PET-OMat-S (machine-learned potential) run on CrRuPt4 (Amm2) finished: E_f = -0.08 eV per atom